## tetragonal lanthanum orthovanadate (I4_1/amd, tetragonal)
r2SCAN results
density: 4.63 g/cm³
cohesive energy: 6.60 eV/atom

## Mn2TlSbTe (P4mm)
r2SCAN results
density: 5.71 g/cm³
energy above competing phases: 22 meV/atom
cohesive energy: 2.99 eV/atom

## NaBF4 (I41/a)
PBE results
density: 2.56 g/cm³
energy above competing phases: 28 meV/atom
cohesive energy: 4.92 eV/atom
measured: NaBF4 (orthorhombic, Cmcm): density = 2.47 g/cm³ (293 K)

## L21 Pd2MnAl
r2SCAN results
density: 8.41 g/cm³
energy above competing phases: 17 meV/atom
cohesive energy: 4.47 eV/atom
states at Fermi level: 0.41 per eV per atom